crystal, space group, functional, formation enthalpy [eV/atom]
orthorhombic CdIr5NiMgB2, Cmmm, r2SCAN, -0.27